DFT results

monoclinic zinc tungsten oxide, La replacing W, site fraction 1/4
functional: r2SCAN
total spin moment ms of the cell: 3 Bohr magnetons
largest single-site spin moment (m_max): 0.780 Bohr magnetons

Na3Ca3AlSb4 (P63mc, no. 186), Lu replacing Ca, site fraction 1/12
functional: PBEsol
remark: doubtful
total spin moment ms of the cell: 0.500 Bohr magnetons
largest single-site spin moment (m_max): 0.075 Bohr magnetons

germanium disulphide (I-42d, no. 122), Br replacing S, site fraction 1/32
functional: PBEsol
total spin moment ms of the cell: 1 Bohr magnetons
largest single-site spin moment (m_max): 0.107 Bohr magnetons

La4Zr3O12 (R-3, no. 148), Cl replacing O (4-fold site), site fraction 1/24
functional: r2SCAN
remark: doubtful
total spin moment ms of the cell: 0.999 Bohr magnetons

K2NiF4-type calcium orthosilicate (I4/mmm, no. 139), Ru replacing Ca, site fraction 1/10
functional: r2SCAN
total spin moment ms of the cell: 4 Bohr magnetons
largest single-site spin moment (m_max): 3.248 Bohr magnetons

Ba2LaTaO6 (R-3, no. 148), Ir replacing Ta, site fraction 1/4
functional: HLE17
total spin moment ms of the cell: 2 Bohr magnetons
largest single-site spin moment (m_max): 1.188 Bohr magnetons

Pt4S4Se3Te (P3m1, no. 156), Cr replacing Pt (next to 6 Se), site fraction 1/12
functional: HSE06
total spin moment ms of the cell: 2.634 Bohr magnetons
largest single-site spin moment (m_max): 3.106 Bohr magnetons

Li2CaHfF8 (I-4, no. 82), O replacing F (next to 1 Hf and 1 Li), site fraction 1/32
functional: r2SCAN+rVV10
total spin moment ms of the cell: 1 Bohr magnetons
largest single-site spin moment (m_max): 0.823 Bohr magnetons

monoclinic lanthanum orthotantalate (P21/c, no. 14), Sn replacing Ta, site fraction 1/4
functional: PBEsol
total spin moment ms of the cell: 0.949 Bohr magnetons
largest single-site spin moment (m_max): 0.144 Bohr magnetons

Li2SrSe2 (P-3m1, no. 164), neutral Sr monovacancy, 30-site supercell
functional: r2SCAN
remark: doubtful: the moment doesn't fit the electron count, so bands are partly filled on this k-mesh
total spin moment ms of the cell: 1.329 Bohr magnetons
largest single-site spin moment (m_max): 0.115 Bohr magnetons

tetragonal ADA (H6AsNO4), C replacing N, site fraction 1/4
functional: PBEsol
total spin moment ms of the cell: 1 Bohr magnetons

CsRbMgSn (Amm2, no. 38), Sb replacing Sn (site 1 of 2), site fraction 1/8
functional: LDA
remark: doubtful
total spin moment ms of the cell: 0.007 Bohr magnetons
largest single-site spin moment (m_max): 0.000 Bohr magnetons

lithium titanium pyrophosphate (P21, no. 4), neutral O monovacancy (site 6 of 7), 44-site supercell
functional: r2SCAN+rVV10
total spin moment ms of the cell: 4 Bohr magnetons
largest single-site spin moment (m_max): 0.771 Bohr magnetons

Ti3SiO8 (Pm, no. 6), neutral O monovacancy (site 4 of 8), 24-site supercell
functional: r2SCAN
total spin moment ms of the cell: 2 Bohr magnetons
largest single-site spin moment (m_max): 0.554 Bohr magnetons

cubic antiperovskite Ca3GeO, Sc replacing Ca, site fraction 1/24
functional: sX-LDA
remark: doubtful
total spin moment ms of the cell: 2.981 Bohr magnetons
largest single-site spin moment (m_max): 0.258 Bohr magnetons

WSe2 (P-6m2), Ta substituting for W (site 1 of 3), 1 in 12
functional: MGGAC
remark: doubtful
total spin moment ms of the cell: 0.129 Bohr magnetons
largest single-site spin moment (m_max): 0.037 Bohr magnetons

CrGaB2O6 (R-3, no. 148), Si replacing B, site fraction 1/8
functional: PBEsol
total spin moment ms of the cell: 13 Bohr magnetons
largest single-site spin moment (m_max): 3.214 Bohr magnetons

orthorhombic monobasic potassium phosphate, Si replacing P, site fraction 1/4
functional: r2SCAN+rVV10
total spin moment ms of the cell: 1 Bohr magnetons
largest single-site spin moment (m_max): 0.406 Bohr magnetons

TlNbOF4 (C2, no. 5), Zr replacing Nb, site fraction 1/4
functional: AM05
remark: doubtful
total spin moment ms of the cell: 0.167 Bohr magnetons
largest single-site spin moment (m_max): 0.075 Bohr magnetons

LiVN2 (I-42d, no. 122), Hg replacing Li, site fraction 1/8
functional: PBEsol
remark: doubtful
total spin moment ms of the cell: 0.353 Bohr magnetons
largest single-site spin moment (m_max): 0.047 Bohr magnetons

Al6PAs3Sb2 (P3m1, no. 156), neutral Sb monovacancy (site 1 of 2), 48-site supercell
functional: r2SCAN
remark: doubtful
total spin moment ms of the cell: 1 Bohr magnetons

stannic sulfide (I41/amd, no. 141), Fe replacing Sn, site fraction 1/8
functional: WC
total spin moment ms of the cell: 2 Bohr magnetons
largest single-site spin moment (m_max): 1.642 Bohr magnetons

K2MgH4Cr2O10 (P-1, no. 2), Ta replacing Cr, site fraction 1/6
functional: r2SCAN+rVV10
total spin moment ms of the cell: 1 Bohr magnetons
largest single-site spin moment (m_max): 0.780 Bohr magnetons

BaTiF5 (C2/c), neutral F vacancy (site 2 of 3), 42-atom cell
functional: r2SCAN+D3(BJ)
total spin moment ms of the cell: 7 Bohr magnetons
largest single-site spin moment (m_max): 1.215 Bohr magnetons

Ga2AlAs3 (R3, no. 146), neutral As monovacancy (site 3 of 4), 48-site supercell
functional: PBEsol
remark: doubtful
total spin moment ms of the cell: 0.164 Bohr magnetons
largest single-site spin moment (m_max): 0.012 Bohr magnetons

LaGe2TaO8 (I-4, no. 82), Sr replacing La, site fraction 1/4
functional: r2SCAN+D3(BJ)
remark: doubtful: the moment doesn't fit the electron count, so bands are partly filled on this k-mesh
total spin moment ms of the cell: 0.554 Bohr magnetons
largest single-site spin moment (m_max): 0.027 Bohr magnetons

InGa4Al3N8 (Cm, no. 8), neutral N monovacancy (site 2 of 8), 32-site supercell
functional: r2SCAN
total spin moment ms of the cell: 1 Bohr magnetons
largest single-site spin moment (m_max): 0.060 Bohr magnetons

K4CdBi2 (R-3m, no. 166), neutral Cd monovacancy, 28-site supercell
functional: r2SCAN
total spin moment ms of the cell: 0.000 Bohr magnetons
largest single-site spin moment (m_max): 0.000 Bohr magnetons

Ag2MnGeS4 (I-4, no. 82), As replacing S, site fraction 1/16
functional: AK13
remark: doubtful
total spin moment ms of the cell: 0.333 Bohr magnetons
largest single-site spin moment (m_max): 4.439 Bohr magnetons

Ga3Al4As7 (Cm, no. 8), neutral Al monovacancy (site 1 of 4), 28-site supercell
functional: PBEsol+D3(BJ)
total spin moment ms of the cell: 0.958 Bohr magnetons
largest single-site spin moment (m_max): 0.108 Bohr magnetons

Zn7S3Se4 (R3m, no. 160), P replacing Se (site 2 of 4), site fraction 1/12
functional: LDA
remark: doubtful: the moment doesn't fit the electron count, so bands are partly filled on this k-mesh
total spin moment ms of the cell: 0.546 Bohr magnetons
largest single-site spin moment (m_max): 0.063 Bohr magnetons

Mg2Zn2Se3Te (Cm, no. 8), neutral Mg monovacancy (site 1 of 2), 32-site supercell
functional: r2SCAN
remark: doubtful: the moment doesn't fit the electron count, so bands are partly filled on this k-mesh
total spin moment ms of the cell: 1.496 Bohr magnetons
largest single-site spin moment (m_max): 0.422 Bohr magnetons